Ra2IBrF2 (P4mm); r2SCAN+rVV10; electron effective mass mn* (density of states): 0.52 m0; effective DOS Nc (T = 300 K): 9.4e+18 cm⁻³; CB1–CB2 separation: 0.17 eV; mh: 2.2 m0; mh* (DOS): 4.0 m0; valence band effective density of states Nv at 300 K: 2e+20 cm⁻³
C17H17NO2S (P21); r2SCAN+rVV10 shifted to the HSE06 gap; direct absorption onset at α = 1 μm⁻¹: 4.27 eV; computed absorption onset relative to the band gap: 0.03 eV; direct absorption onset at α = 10 μm⁻¹: 4.30 eV; α_direct at λ = 589 nm: 0.00 per μm; ideal solar cell efficiency for a 0.5 μm thick absorber with direct absorption only: 0.0 %
AgBi2Se3F (P21/m); r2SCAN meta-GGA; bulk modulus K: 59 GPa
MgHgS2 (P-4m2); r2SCAN meta-GGA; mn* parallel to the (001) plane: 0.18 m0; effective electron mass in the c direction: 0.22 m0
Nb12Ga3Sn (Pmmm); r2SCAN meta-GGA; reflectance dip wavelength: 480 nm; reflectance at the dip minimum: 53 %
Hf3Ni2RhAl3 (P-62m); r2SCAN meta-GGA; magnitude of CQ(Ni): 19.5 MHz; highest-frequency Ni NQR line: 9.76 MHz; EFG Vzz (Rh): 6.14 ×10²¹ V/m²; asymmetry parameter η of the Rh EFG tensor: 0.00; EFG Vzz (Al): 0.32 ×10²¹ V/m²; asymmetry parameter η of the Al EFG tensor: 0.37
MgPt3Si (Cm); r2SCAN meta-GGA; hyperbolic window width: 0.00 eV; mean interband ε″ (800–2500 nm): 43
VCrC (P21212); r2SCAN meta-GGA; 3d orbital population per V atom (occupied states): 3.8; occupied V 3d band centre relative to EF: -2.58 eV; 3d orbital population per Cr atom (occupied states): 5.1; occupied Cr 3d band centre relative to EF: -2.55 eV; 2p orbital population per C atom (occupied states): 3.3; occupied C 2p band centre relative to EF: -4.89 eV
HfTi2NiPd3As4 (Pm); r2SCAN meta-GGA; ρλ figure of merit along the worst transport axis: 313 ×10⁻¹⁶ Ω m²
Ca3Ag2Sn3 (Cmcm); r2SCAN meta-GGA; bulk modulus K: 51 GPa
LaIrPtAl2 (P4/nmm); r2SCAN meta-GGA; EFG Vzz (La): 1.30 ×10²¹ V/m²; asymmetry parameter η of the La EFG tensor: 0.00; magnitude of CQ(La): 6.48 MHz; highest-frequency La NQR line: 1.39 MHz
ZrSb4O12 (I4/mmm); r2SCAN meta-GGA; bandgap pressure coefficient αP: 57.5 meV/GPa; computed dE_g/d ln V: -9.38 eV; computed direct-gap volume deformation potential aV: -10.1 eV; bulk modulus (K): 163 GPa
NbW2 (P-3m1); r2SCAN meta-GGA; enthalpy of formation: -0.06 eV per atom
CeNpPO (Cmc21); r2SCAN+rVV10; minimum neptunium–oxygen bond distance d_min: 2.26 Å; minimum cerium–oxygen bond distance d_min: 2.46 Å; minimum neptunium–phosphorus bond distance d_min: 2.79 Å
RbMgAsS3 (P21/m); r2SCAN+rVV10 shifted to the HSE06 gap; computed absorption onset relative to the band gap: 0.43 eV; direct absorption onset at α = 10 μm⁻¹: 2.84 eV; α_direct at λ = 589 nm: 0.00 per μm; ideal solar cell efficiency for a 0.5 μm thick absorber with direct absorption only: 10.7 %
CeU2Se6 (C2/m); r2SCAN+rVV10; minimum uranium–selenium bond distance d_min: 2.75 Å; minimum cerium–selenium bond distance d_min: 2.91 Å